Ni2BaSi2 (space group C2/m) by rSCAN (remark: doubtful: it includes the strain energy of another functional's geometry) → formation energy -0.6 eV per atom
CsSiSe3 (space group P-1) by PET-MAD-S 1.6+D3(BJ) (machine-learned potential) → formation energy -0.9 eV per atom
SnGe7Si4 (space group P1) by rev-vdW-DF2 (remark: doubtful: it includes the strain energy of another functional's geometry) → formation energy 0.0 eV per atom
PbMg2SiP4 (space group I-4) by r²SCAN → formation energy -0.4 eV per atom
Ga3Y4Al (space group P4/mmm) by PET-OMat-S (machine-learned potential) → formation energy -0.6 eV per atom
Zn2Pb3S2Se3 (space group R3m) by PBEsol → formation energy -0.5 eV per atom
Na2BeI3Br (space group Cm) by r²SCAN → formation energy -1.3 eV per atom
GaInBP3 (space group P3m1) by HSE06 → formation energy -0.1 eV per atom
Zn4PdPt2 (space group I4/mmm) by PBEsol → formation energy -0.5 eV per atom
ReTaS2Se2 (space group P3m1) by RPA@r2SCAN → formation energy -0.7 eV per atom
ZnAg3Sc2Mg2 (space group P-4m2) by HSE06 → formation energy -0.3 eV per atom
Ti3WSi4 (space group Pmm2) by PET-OMat-S (machine-learned potential) → formation energy -0.4 eV per atom